First-principles data

Ti2Mg15O14NF4 (Pm); r2SCAN; transparency bandwidth above the lowest plasmon energy 0.21 eV; width of the hyperbolic energy window 0.83 eV; CIE 1976 a,b chroma 11; lightness L* 35; colour coordinate a* 7; color coordinate b* 8